Simulation summary

transition-state theory on rev-vdW-DF2//r2SCAN+rVV10 predicts that the reaction O-H* + MoO2Cl2 → O-MoO2Cl* + HCl at a full inhibitor layer of acetylacetone (enol) (bound by Hacac + OH* → C5H7O2* + H2O; 3.6 per nm²) on a-Al2O3 with a surface OH coverage of 7.2 per nm² (1.11 nm² surface unit cell, gas-phase pressure of 10 Pa) (remark: not checked against measurements; one patch of a glass that a learned potential made; the slab has a lower form; with estimated vibrations) has a k_B T² d ln k/dT for the reaction from the adsorbed state at 400 °C of 1.16 eV, a base-10 logarithm of the unimolecular rate constant from the adsorbed state in s⁻¹ at 400 °C of 3.5, a log10 of the backward rate constant (s⁻¹) at 400 °C of 11.1, an Arrhenius activation energy of the gaseous product's desorption step, 400 °C of 0.29 eV, a log10 of the desorption rate constant of the gaseous product in s⁻¹ at 400 °C of 13.1 and a log10 of the reaction probability at 400 °C of -11.4.
transition-state theory on optB88-vdW//r2SCAN+rVV10 predicts that the reaction O-H* + Mo(NMe2)4 → O-Mo(NMe2)3* + HNMe2 (Mo(NMe2)4 = tetrakis(dimethylamido)molybdenum) at a full inhibitor layer of (dimethylamino)trimethylsilane (bound by SiMe3(NMe2) + H* → SiC3H9* + C2H7N; 2.8 per nm²), less one molecule per cell, on amorphous SiO2 with 4.1 OH per nm² (1.45 nm² cell, gas at 10 Pa) (remark: not checked against measurements; from a constrained structure, not a true saddle; its electronic state is in doubt; one patch of a glass that a learned potential made; the slab has a lower form; with estimated vibrations) has a k_B T² d ln k/dT for the reaction from the adsorbed state at 250 °C of 0.97 eV, a base-10 logarithm of the unimolecular rate constant from the adsorbed state in s⁻¹ at 250 °C of 0.5, a log10 of the backward rate constant (s⁻¹) at 250 °C of 1.8 and a log10 of the reaction probability at 250 °C of -10.0.